DFT results

[r²SCAN+rVV10 on rescaled rev-vdW-DF2 geometries] Si-terminated CoSi2(111) slab with one Rh atom substituted for Si in its uppermost atomic plane, Rh moves off-site on relaxation (remark: the same calculation in rev-vdW-DF2 missed its lab check on pure metals; the thin clean slab is slightly more stable with its upper planes slid): ΔE_sub (Rh from Rh(s), Si to Si(s)) = 0.17 eV, segregation energy E_seg with respect to the same type of site at a depth of 6.1 Å (negative if this site is favoured) = -0.22 eV
[rev-vdW-DF2] substitutional As at a site 1.8 Å below the Ir(100) surface (remark: this method missed its lab check on pure metals; the real surface reconstructs, unlike this one; metastable, as a structure with a displaced host atom lies lower): E_subst for As replacing Ir, with μ(As) = E(AsH3, gas) − (3/2)E(H2, gas) and μ(Ir) = E(solid Ir) per atom = 0.58 eV, segregation energy E_seg with respect to the same type of site at a depth of 3.8 Å (negative if this site is favoured) = -0.16 eV
[rev-vdW-DF2] Si-terminated PtSi(011) surface with one Si atom at 1.9 Å depth replaced by S, cell edges b₀ < a₀ < c₀ (remark: this method missed its lab check on pure metals; metastable, as a structure with a displaced host atom lies over 1 eV lower): E_sub (S from H2S(g) − H2(g), Si to Si(s)) = 1.49 eV, segregation energy E_seg with respect to the same type of site at a depth of 5.1 Å (negative if this site is favoured) = -0.27 eV
[BEEF-vdW on rescaled rev-vdW-DF2 geometries] N in place of one Si atom 5.1 Å below the Si/Ti-terminated Ti5Si3(0001) surface (remark: the same calculation in rev-vdW-DF2 missed its lab check on pure metals): E_subst for N replacing Si, with μ(N) = E(NH3, gas) − (3/2)E(H2, gas) and μ(Si) = E(solid Si) per atom = 1.96 eV